DFT results

1. La₂RuPt₃As₄ (space group P4̄m2, No. 115): r²SCAN nearest neighbours (Pt–As) 2.50 Å, nearest neighbours (Ru–As) 2.56 Å, nearest neighbours (La–As) 3.32 Å
2. Ti₂RhGa (space group F4̄3m, No. 216): r²SCAN nearest neighbours (Ti–Ga) 2.69 Å, nearest neighbours (Ti–Rh) 2.69 Å, nearest neighbours (Ti–Ti) 2.69 Å
3. copper(II) fluoride (CuF₂) (space group C2/m, No. 12): r²SCAN nearest neighbours (Cu–F) 1.87 Å
4. Eu3GdO4Cl4 (space group Pmm2): r²SCAN nearest neighbours (Gd–O) 2.28 Å, nearest neighbours (Eu–O) 2.30 Å, nearest neighbours (Gd–Cl) 3.08 Å, nearest neighbours (Eu–Cl) 3.09 Å